DFT results

At the MACE-MPA-0 (machine-learned potential) level, TaZrBa₂O₆ [No. 123] (remark: without LO-TO splitting) shows a highest phonon wavenumber at q = 0 (without LO–TO splitting) of 520 cm⁻¹.